1. amorphous InGaZnO4 (cooled at 3 K/ps), Ga atom (bonded to 4 O; 3.46 Å from the defect) at an O vacancy holding two H (charge +2; as one H on metal and a hydroxyl; the missing O was bonded to 1 In, 1 Ga and 1 Zn; nearest metals In at 2.0 Å, Ga at 2.0 Å, Zn at 2.5 Å, Zn at 2.9 Å and Ga at 2.9 Å): LAK on r2SCAN geometries (remark: such values missed their lab check; a learned potential made the glass) C_Q(⁷¹Ga) -17.9 MHz
2. amorphous SiO$_{2}$ with 4.1 OH per 100 Å² of surface, tetrakis(dimethylamido)hafnium adsorbed on a full inhibitor layer of butanoic acid (bound by nPrCOOH + OH* → C4H7O2* + H2O; 3.4 per nm²), 1.45 nm² supercell, gas pressure 10 Pa: transition-state theory on r2SCAN+rVV10 (remark: not checked against measurements; one patch of a glass that a learned potential made; the slab has a lower form; with estimated vibrations) log10(equilibrium coverage) of the molecularly adsorbed species at 250 °C, as a fraction of sites and with reactions neglected -8.0